Task: estimate the r²SCAN-D4//PBE0-D3(BJ) result for the gas-phase reaction Zr(SiMe3)Cl3 → ZrCl3 + SiMe3 (remark: not checked against measurements).
Answer: enthalpy of bond dissociation at 298 K 217.4 kJ mol⁻¹

Q: What does ωB97M-V//PBE0-D3(BJ) give for the gas-phase reaction ReF2 → ReF + F (remark: a ground state's spin is unsure)?
A: The enthalpy of bond dissociation at 298 K is 525.2 kJ mol⁻¹, the ΔG (298 K, 1 bar) is 487 kJ mol⁻¹, the ΔG (500 K, 1 bar) is 461 kJ mol⁻¹ and the ΔG (700 K, 1 bar) is 434 kJ mol⁻¹.

Task: estimate the PBE0-D3(BJ) result for the gas-phase reaction Al(vinyl)Cl2 → AlCl2 + vinyl (remark: not checked against measurements).
Answer: enthalpy of bond dissociation at 298 K 367.1 kJ mol⁻¹ and molar reaction entropy Δ_rS_m at 298 K and 1 bar 170 J/(mol K)

Q: What does PBE0-D3(BJ) give for the gas-phase reaction NH2F → NHF + H (remark: not checked against measurements)?
A: The enthalpy of bond dissociation at 298 K is 362.1 kJ mol⁻¹ and the molar reaction entropy Δ_rS_m at 298 K and 1 bar is 116 J/(mol K).

Q: What does ωB97M-V//PBE0-D3(BJ) give for the gas-phase reaction Zr(OMe)4(NH2Me) → Zr(OMe)4 + MeNH2 (remark: not checked against measurements)?
A: The enthalpy of bond dissociation at 298 K is 63.8 kJ mol⁻¹, the ΔG (298 K, 1 bar) is 22 kJ mol⁻¹, the ΔG (500 K, 1 bar) is -7 kJ mol⁻¹ and the ΔG (700 K, 1 bar) is -35 kJ mol⁻¹.

Q: What does ωB97M-V//PBE0-D3(BJ) give for the gas-phase reaction TaCl5 → TaCl4 + Cl?
A: The enthalpy of bond dissociation at 298 K is 341.2 kJ mol⁻¹, the ΔG (298 K, 1 bar) is 297 kJ mol⁻¹, the ΔG (500 K, 1 bar) is 267 kJ mol⁻¹ and the ΔG (700 K, 1 bar) is 237 kJ mol⁻¹.

Q: What does ωB97M-V//PBE0-D3(BJ) give for the gas-phase reaction Si(SiH3)F3 → SiF3 + SiH3?
A: The enthalpy of bond dissociation at 298 K is 351.8 kJ mol⁻¹, the ΔG (298 K, 1 bar) is 304 kJ mol⁻¹, the ΔG (500 K, 1 bar) is 270 kJ mol⁻¹ and the ΔG (700 K, 1 bar) is 238 kJ mol⁻¹.

Q: What does ωB97M(2)//PBE0-D3(BJ) give for the gas-phase reaction Mo(PF3)6 → Mo(PF3)5 + PF3 (remark: this method missed its lab check)?
A: The enthalpy of bond dissociation at 298 K is 189.9 kJ mol⁻¹.